Calculated properties

With DFT-r2SCAN, we obtain for InN$_4$Sc$_2$Y in Pmmm (+0.75% isotropic strain within the (010) plane) a longest distance from Y to its first shell of neighbours of 2.352 Å and a strain normal to the (010) plane of -0.520 %.
With DFT-HSE06, we obtain for yttrium sesquiselenide (Y$_2$Se$_3$) in C2/m (-1.5% isotropic strain within the (001) plane) a longest distance from Y to its first shell of neighbours of 2.889 Å and a strain normal to the (001) plane of 1.089 %.
With DFT-r2SCAN, we obtain for YAP (yttrium monoaluminate) (-1.2% axial strain in the [100] direction) a longest distance from Y to its first shell of neighbours of 2.596 Å and a mean transverse strain of 0.314 %.
Calculations on LaMo$_2$N$_6$Y in Pm (-1.2% axial strain in the [001] direction) with DFT-r2SCAN yield a longest distance from Y to its first shell of neighbours of 2.443 Å and a mean transverse strain of 0.340 %.
Calculations on LaO$_4$Y in P1 (+4.5% isotropic strain within the (010) plane) with DFT-r2SCAN yield a longest distance from Y to its first shell of neighbours of 2.505 Å and a strain normal to the (010) plane of -3.368 %.
Calculations on CFe$_2$Si$_2$Y$_2$ in C2/m (P = 6 GPa) with DFT-r2SCAN yield a longest distance from Y to its first shell of neighbours of 2.532 Å and a change in volume of -4.063 %.
With DFT-r2SCAN, we obtain for Al$_3$GaN$_5$Y in Imm2 a longest distance from Y to its first shell of neighbours of 2.205 Å.
With DFT-r2SCAN, we obtain for NPY$_{10}$ in P2/m (+2% isotropic strain within the (001) plane) a longest distance from Y to its first shell of neighbours of 3.918 Å and a strain normal to the (001) plane of -0.847 %.
Calculations on ScSrTe$_4$Y in P2/m (+2.4% isotropic strain within the (001) plane) with DFT-HSE06 yield a longest distance from Y to its first shell of neighbours of 3.105 Å and a strain normal to the (001) plane of -1.994 %.
Calculations on AgSe$_4$Sr$_2$Y in P2/m (P = 4 GPa) with DFT-r2SCAN yield a longest distance from Y to its first shell of neighbours of 2.861 Å and a change in volume of -6.277 %.
Calculations on C$_4$CaY in Cmmm (+3% axial strain in the [001] direction) with DFT-r2SCAN yield a longest distance from Y to its first shell of neighbours of 2.792 Å and a mean transverse strain of -0.355 %.
Calculations on AgS$_4$Sn$_2$Y in P2/m (+2% axial strain in the [001] direction) with DFT-r2SCAN yield a longest distance from Y to its first shell of neighbours of 2.773 Å and a mean transverse strain of -0.715 %.
With DFT-r2SCAN, we obtain for SSe$_2$Y$_2$ in Immm (+1.5% isotropic strain within the (100) plane) a longest distance from Y to its first shell of neighbours of 2.898 Å and a strain normal to the (100) plane of -0.495 %.
Calculations on N$_3$WY in Pm (+1.2% isotropic strain within the (001) plane) with DFT-r2SCAN yield a longest distance from Y to its first shell of neighbours of 2.375 Å and a strain normal to the (001) plane of -0.932 %.
With DFT-r2SCAN, we obtain for yttrium(III) oxide (Y$_2$O$_3$) in Pbcn a longest distance from Y to its first shell of neighbours of 2.388 Å.
Calculations on Y2ScPt6Pd3 in C2/m (-0.75% biaxial strain in the (010) plane) with DFT-r2SCAN yield a longest distance from Y to its first shell of neighbours of 2.898 Å and a strain normal to the (010) plane of 0.659 %.